Within HSE06+D3, triclinic C$_5$H$_3$BrN$_2$O$_2$ [P1, No. 1] (under an applied pressure of 4 GPa) is found to have a calculated smallest direct gap of 3.197 eV and a median optical transition energy E$_{med}$ of 8.461 eV.
trigonal Zn$_6$Mg$_2$S$_5$Se$_3$ [P3m1, No. 156] was studied in DFT (PBEsol), where its calculated smallest direct gap equals 1.440 eV.